Computed values

According to r2SCAN+rVV10, a wurtzite-type AlN(0001) layer contacted on both sides by grounded RhAl(110) electrodes (8 cation planes thick, CsCl-type RhAl strained to fit the film, abrupt single-domain model, polarized from bottom to top, with one N vacancy in the outermost layer at the top interface, one per 83 Å², neutral cell, planes counted from the interface that the polarization points away from) (remark: not checked against measurements; the electrode is strained by up to 6.4%) has a defect-induced Δ(E_band − EF) in cation plane 1 of 0.00 eV, a defect-induced Δ(E_band − EF) in cation plane 2 of -0.02 eV, a defect-induced Δ(E_band − EF) in cation plane 3 of -0.04 eV, a defect-induced Δ(E_band − EF) in cation plane 4 of -0.06 eV, a defect-induced Δ(E_band − EF) in cation plane 5 of -0.08 eV and a defect-induced Δ(E_band − EF) in cation plane 6 of -0.10 eV.

At the r2SCAN+rVV10 level, an orthorhombic (Pca2_1) HfO2(001) ferroelectric capacitor with O-terminated RuO2(100) electrodes at zero bias (8 cation planes thick, rutile RuO2 strained to fit the film, abrupt single-domain model, polarization counted from cubic fluorite, polarized from bottom to top, with one O moved from the film's outermost layer into the electrode at the bottom interface, one per 79 Å², neutral cell, planes counted from the interface that the polarization points away from) (remark: not checked against measurements; an electrode reconstructed) shows a defect-induced Δ(E_band − EF) in cation plane 1 of -0.13 eV, a defect-induced Δ(E_band − EF) in cation plane 2 of -0.21 eV, a defect-induced Δ(E_band − EF) in cation plane 3 of -0.40 eV, a defect-induced Δ(E_band − EF) in cation plane 4 of -0.33 eV, a defect-induced Δ(E_band − EF) in cation plane 5 of -0.27 eV and a defect-induced Δ(E_band − EF) in cation plane 6 of -0.20 eV.